DFT results

- WTiSSe2Te [P3m1, #156]: rev-vdW-DF2 ΔEf -0.72 eV/atom
- Co2Cu7Sn3 [Imm2]: DFT (LDA) (remark: doubtful: it includes the strain energy of another functional's geometry) ΔEf 0.10 eV/atom
- Sc2FeC2 [C2/m]: DFT (r2SCAN) ΔEf -0.46 eV/atom
- NaAlS2 [R3m, #160]: PET-MAD-S 1.6 (machine-learned potential) ΔEf -1.31 eV/atom